Calculated properties

## trigonal Ge11Si [#156]
DFT (LDA) results
remark: doubtful
conduction-band effective mass: 0.06 m_0

## tetragonal PtFeMn2 [#123]
PBE+rVV10L results
density of states within about 0.2 eV of the Fermi energy: 0.885 states/eV per atom
DOS spin polarization near E_F: 51.45 %
highest spin magnetic moment among all atomic sites: 3.674 μ_B